Simulation summary

* a-InGaZnO4, H atom (neighbours Zn at 1.68 Å (which has 3 O), In at 1.98 Å (6 O); nearest O at 2.41 and 2.74 Å) at an O vacancy with one H 4.1 Å away (charge 0; as H on metal; the missing O was bonded to 2 In, 1 Ga and 1 Zn; the metals nearest to the vacant site are In at 1.9 Å, In at 2.1 Å, Zn at 2.2 Å, Ga at 3.3 Å and Ga at 3.4 Å): LAK on r2SCAN geometries (remark: a learned potential made the glass; it may ionize in a larger cell; this form is never the stable one in HSE06) net s spin on the atom (in its PAW sphere) 0.003 electrons